Calculated properties

Within r²SCAN+rVV10, KAgSn in I4/mmm is found to have an elongation of the equilibrium shape of 1, a flatness of the equilibrium shape of 2.49, a share of the equilibrium shape on its main form of face of 56 %, a mean surface energy of the equilibrium shape of 0.376 J/m², a formation energy of a 5 nm particle of -0.088 eV per atom and a sphericity of the equilibrium shape of 0.79.
C6H8N4 in Pna2_1 was studied in r2SCAN meta-GGA, where its elongation of the equilibrium shape equals 1.837 and its share of the equilibrium shape on its main form of face equals 32 %.
Within r2SCAN meta-GGA, tetragonal tungsten bronze Ba3O15Ta5 (remark: with most of the surface rearranged) is found to have an elongation of the equilibrium shape of 1, a flatness of the equilibrium shape of 1.2, a mean surface energy of the equilibrium shape of 1.144 J/m², a formation energy of a 5 nm particle of -3.135 eV per atom and a sphericity of the equilibrium shape of 0.91.
Within r²SCAN+rVV10, I3Pu in Cmcm is found to have an elongation of the equilibrium shape of 2.2, a flatness of the equilibrium shape of 1.52, a share of the equilibrium shape on its main form of face of 42 %, a mean surface energy of the equilibrium shape of 0.20 J/m², a formation energy of a 5 nm particle of -1.350 eV per atom and a sphericity of the equilibrium shape of 0.77.
Within r2SCAN meta-GGA, CFe9Ga4La in I4/mcm is found to have an elongation of the equilibrium shape of 1, a flatness of the equilibrium shape of 1.16, a mean surface energy of the equilibrium shape of 1.86 J/m², a formation energy of a 5 nm particle of 0.017 eV per atom and a sphericity of the equilibrium shape of 0.98.
Ga3Zr5 in P6_3/mcm was studied in r2SCAN meta-GGA, where its elongation of the equilibrium shape equals 1, its flatness of the equilibrium shape equals 1.13, its share of the equilibrium shape on its main form of face equals 35 %, its mean surface energy of the equilibrium shape equals 1.809 J/m², its formation energy of a 5 nm particle equals -0.299 eV per atom and its sphericity of the equilibrium shape equals 0.98.
Within r²SCAN+rVV10, Ge3Sb3Sc10 in P-62m is found to have an elongation of the equilibrium shape of 1, a flatness of the equilibrium shape of 1.168, a share of the equilibrium shape on its main form of face of 38 %, a mean surface energy of the equilibrium shape of 1.40 J/m², a formation energy of a 5 nm particle of -0.711 eV per atom and a sphericity of the equilibrium shape of 0.95.
Within r2SCAN meta-GGA, GdNiO3 in Pnma is found to have an elongation of the equilibrium shape of 1.05, a flatness of the equilibrium shape of 1, a share of the equilibrium shape on its main form of face of 62 %, a mean surface energy of the equilibrium shape of 1.44 J/m², a formation energy of a 5 nm particle of -2.337 eV per atom and a sphericity of the equilibrium shape of 0.93.
Within r²SCAN+rVV10, GeSc2 in Pnma is found to have an elongation of the equilibrium shape of 1.06, a flatness of the equilibrium shape of 1.048, a share of the equilibrium shape on its main form of face of 21 %, a mean surface energy of the equilibrium shape of 1.55 J/m², a formation energy of a 5 nm particle of -0.514 eV per atom and a sphericity of the equilibrium shape of 0.96.
Within r²SCAN+rVV10, Ta3Te2 in I4/mmm is found to have an elongation of the equilibrium shape of 1, a flatness of the equilibrium shape of 4.295, a share of the equilibrium shape on its main form of face of 66 %, a mean surface energy of the equilibrium shape of 0.55 J/m², a formation energy of a 5 nm particle of -0.151 eV per atom and a sphericity of the equilibrium shape of 0.67.
Within r2SCAN meta-GGA, DySnZn in P6_3/mmc is found to have an elongation of the equilibrium shape of 1, a flatness of the equilibrium shape of 1.136, a mean surface energy of the equilibrium shape of 1.14 J/m², a formation energy of a 5 nm particle of -0.479 eV per atom and a sphericity of the equilibrium shape of 0.94.
Within r²SCAN+rVV10, HgIn in R-3m is found to have an elongation of the equilibrium shape of 1.18, a flatness of the equilibrium shape of 1, a share of the equilibrium shape on its main form of face of 36 %, a mean surface energy of the equilibrium shape of 0.57 J/m², a formation energy of a 5 nm particle of 0.085 eV per atom and a sphericity of the equilibrium shape of 0.95.